Simulation summary

| Crystal | Symmetry | Case | Theory | Remark | Surface energy [J/m²] |
|---|---|---|---|---|---|
| orthorhombic SnHg3Se4 (010) surface | Pmn21, orthorhombic | d_slab = 15.0 Å | SevenNet-0 (machine-learned potential) | - | 0.1 |
| tetragonal Ca2MgAu (110) surface | P4/mmm, tetragonal | d_slab = 7.6 Å | PET-OMAD-S (machine-learned potential) | - | 0.6 |
| MgPdAuZn | F-43m | (110) surface, 13.3 Å film | rMS-RPBEl | doubtful: it includes the strain energy of another functional's geometry | 1.0 |
| monoclinic Au2Ga5 (001) surface | C2/c, monoclinic | d_slab = 12.3 Å | r²SCAN | - | 0.5 |
| tetragonal Sc2SbTe (110) surface | P4/mmm, tetragonal | d_slab = 14.5 Å | BEEF-vdW | doubtful: it includes the strain energy of another functional's geometry | 0.4 |
| tetragonal CsCuF3 (100) surface | I4/mcm, tetragonal | d_slab = 12.9 Å | r²SCAN | - | 0.3 |
| rhombohedral Ta3C2 (11-20) surface | R-3m, rhombohedral | d_slab = 6.2 Å | HSE | doubtful: it includes the strain energy of another functional's geometry | 3.8 |
| tetragonal Ti4RuPd (101) surface | P4/mmm, tetragonal | d_slab = 8.7 Å | WC | doubtful: it includes the strain energy of another functional's geometry | 2.6 |
| VWMo2Si8 | Cmm2 | (010) surface, 11.7 Å film | r2SCAN+rVV10+SOC | - | 2.7 |
| monoclinic Cd3Zn3S4Se2 (100) surface | C2, monoclinic | d_slab = 12.1 Å | rev-vdW-DF2 | doubtful: it includes the strain energy of another functional's geometry | 0.5 |
| tetragonal ytterbium nickel borocarbide (100) surface | I4/mmm, tetragonal | d_slab = 6.9 Å | GGA-PBEsol | - | 2.3 |
| CrCu8 | I4/mmm | (001) surface, 3.6 Å film | HSEsol | doubtful: it includes the strain energy of another functional's geometry | 1.6 |
| Sc3S2 | R-3m | (11-20) surface, 5.3 Å film | r²SCAN | - | 1.2 |
| tetragonal lead iron tantalate (100) surface | I4/m, tetragonal | d_slab = 5.6 Å | PET-OMat-S (machine-learned potential) | not the ground state; doubtful | 0.4 |
| orthorhombic KNaPdS2 (010) surface | Cmc21, orthorhombic | d_slab = 5.5 Å | PET-OMat-S (machine-learned potential) | - | 0.4 |
| orthorhombic ScNiP (001) surface | Pnma, orthorhombic | d_slab = 7.0 Å | WC | doubtful: it includes the strain energy of another functional's geometry | 2.3 |